Computed values

Compound & Space group & Functional & Result \\
\hline
BaAg$_2$ZnAl & Imm2, No. 44 & DFT-r2SCAN & bare Drude plasma energy 4.83 eV; lowest of the three principal unscreened plasma energies 3.59 eV; position of the lowest plasmon resonance 9.11 eV; plasmonic figure of merit −ε′/ε″ at 633 nm 0.91; percentage of solar radiation absorbed by an opaque slab 32 %; luminous transmittance of a 10 nm thick film 32 % \\
TiVAl2 & I4/mmm & DFT-r2SCAN & bare Drude plasma energy 3.78 eV; position of the lowest plasmon resonance 17.08 eV; percentage of solar radiation absorbed by an opaque slab 45 %; luminous transmittance of a 10 nm thick film 21 %; hyperbolic window width 0.00 eV; average interband ε₂ between 800 and 2500 nm 28 \\
LaY2S3 & P-3m1 & DFT-r2SCAN & bare Drude plasma energy 5.74 eV; lowest of the three principal unscreened plasma energies 5.65 eV; position of the lowest plasmon resonance 2.92 eV; width of the transparency window above the plasmon 0.00 eV; plasmonic figure of merit −ε′/ε″ at 633 nm 2.6; percentage of solar radiation absorbed by an opaque slab 27 % \\
Ag$_3$SF$_6$ & Cmc2$_1$, No. 36 & r2SCAN+rVV10 & bare Drude plasma energy 1.81 eV; lowest of the three principal unscreened plasma energies 0.03 eV; position of the lowest plasmon resonance 1.62 eV; threshold photon energy ħω_ib for interband absorption 3.84 eV; width of the transparency window above the plasmon 2.21 eV; percentage of solar radiation absorbed by an opaque slab 75 % \\
Zr4SnN3 & P63/mmc & DFT-r2SCAN & bare Drude plasma energy 4.24 eV; lowest of the three principal unscreened plasma energies 3.43 eV; position of the lowest plasmon resonance 14.88 eV; plasmonic figure of merit −ε′/ε″ at 633 nm 0.26; percentage of solar radiation absorbed by an opaque slab 36 %; luminous transmittance of a 10 nm thick film 21 % \\
Sr$_4$Ni$_3$Bi$_8$ & P$\bar{4}$m2, No. 115 & r2SCAN+rVV10 & bare Drude plasma energy 4.49 eV; lowest of the three principal unscreened plasma energies 0.89 eV; position of the lowest plasmon resonance 13.23 eV; plasmonic figure of merit −ε′/ε″ at 633 nm 0.87; percentage of solar radiation absorbed by an opaque slab 38 %; luminous transmittance of a 10 nm thick film 54 % \\
Zr$_4$Ru$_3$Ir & Pmmm, No. 47 & DFT-r2SCAN & bare Drude plasma energy 4.62 eV; lowest of the three principal unscreened plasma energies 4.25 eV; position of the lowest plasmon resonance 11.67 eV; percentage of solar radiation absorbed by an opaque slab 44 %; luminous transmittance of a 10 nm thick film 26 %; hyperbolic window width 0.00 eV \\
Mg$_2$ZnGa$_8$ & P4/mmm, No. 123 & DFT-r2SCAN & bare Drude plasma energy 8.33 eV; lowest of the three principal unscreened plasma energies 7.91 eV; position of the lowest plasmon resonance 13.59 eV; plasmonic figure of merit −ε′/ε″ at 633 nm 1.5; percentage of solar radiation absorbed by an opaque slab 14 %; luminous transmittance of a 10 nm thick film 10 % \\
MoIrGa & I4mm & DFT-r2SCAN & bare Drude plasma energy 4.20 eV; lowest of the three principal unscreened plasma energies 3.25 eV; position of the lowest plasmon resonance 16.97 eV; percentage of solar radiation absorbed by an opaque slab 44 %; luminous transmittance of a 10 nm thick film 16 %; hyperbolic window width 0.00 eV \\
LiSn$_2$SeS$_3$ & R$\bar{3}$m, No. 166 & DFT-r2SCAN & bare Drude plasma energy 2.50 eV; lowest of the three principal unscreened plasma energies 2.40 eV; position of the lowest plasmon resonance 1.04 eV; threshold photon energy ħω_ib for interband absorption 0.45 eV; width of the transparency window above the plasmon 1.38 eV; percentage of solar radiation absorbed by an opaque slab 76 % \\
Sc$_3$Ag$_4$Al$_2$ & C2/m, No. 12 & DFT-r2SCAN & bare Drude plasma energy 3.98 eV; lowest of the three principal unscreened plasma energies 3.26 eV; position of the lowest plasmon resonance 11.94 eV; plasmonic figure of merit −ε′/ε″ at 633 nm 0.49; percentage of solar radiation absorbed by an opaque slab 39 %; luminous transmittance of a 10 nm thick film 37 % \\
La$_2$Pd$_2$Au & Cmmm, No. 65 & DFT-r2SCAN & bare Drude plasma energy 4.30 eV; lowest of the three principal unscreened plasma energies 4.09 eV; position of the lowest plasmon resonance 11.10 eV; plasmonic figure of merit −ε′/ε″ at 633 nm 0.07; percentage of solar radiation absorbed by an opaque slab 46 %; luminous transmittance of a 10 nm thick film 40 % \\
YAl$_5$ & P6$_3$22, No. 182 & DFT-r2SCAN & bare Drude plasma energy 4.13 eV; lowest of the three principal unscreened plasma energies 3.34 eV; position of the lowest plasmon resonance 15.03 eV; plasmonic figure of merit −ε′/ε″ at 633 nm 0.63; percentage of solar radiation absorbed by an opaque slab 25 %; luminous transmittance of a 10 nm thick film 11 % \\
BaAl2 & Fd-3m & DFT-r2SCAN & bare Drude plasma energy 4.88 eV; position of the lowest plasmon resonance 11.13 eV; plasmonic figure of merit −ε′/ε″ at 633 nm 0.46; percentage of solar radiation absorbed by an opaque slab 36 %; luminous transmittance of a 10 nm thick film 24 %; average interband ε₂ between 800 and 2500 nm 36 \\
Y5NiGa2 & Pbam & DFT-r2SCAN & bare Drude plasma energy 1.94 eV; lowest of the three principal unscreened plasma energies 1.44 eV; position of the lowest plasmon resonance 13.08 eV; plasmonic figure of merit −ε′/ε″ at 633 nm 0.28; percentage of solar radiation absorbed by an opaque slab 44 %; luminous transmittance of a 10 nm thick film 33 % \\
Y$_2$IrCu$_3$Ge$_4$ & P$\bar{4}$m2, No. 115 & DFT-r2SCAN & bare Drude plasma energy 4.57 eV; lowest of the three principal unscreened plasma energies 4.05 eV; position of the lowest plasmon resonance 16.13 eV; plasmonic figure of merit −ε′/ε″ at 633 nm 0.24; percentage of solar radiation absorbed by an opaque slab 39 %; luminous transmittance of a 10 nm thick film 28 % \\